{"formula": "Al2Ga6N7P", "sg": "P3m1, trigonal", "xc": "DFT (r2SCAN)", "unit-cell edge length a [Å]": 6.466, "unit-cell parameter c [Å]": 21.36}